According to LAK on r2SCAN geometries, an In atom (with a share of the trapped electrons; neighbours O at 2.13, 2.15, 2.19 and 2.35 Å; nearest metal In at 3.10 Å; 1.92 Å from the defect) at an O vacancy (charge 0; the missing O was bonded to 2 In and 2 Zn; nearest metals In at 1.6 Å, In at 1.9 Å, Zn at 2.4 Å, Zn at 3.1 Å and Ga at 3.6 Å) in low-density amorphous InGaZnO₄ (5.53 g/cm³) (remark: such values missed their lab check, which had only other elements; a learned potential made the glass) has a C_Q (e²qQ/h) of ¹¹⁵In of -93 MHz and a quadrupolar asymmetry of 0.70.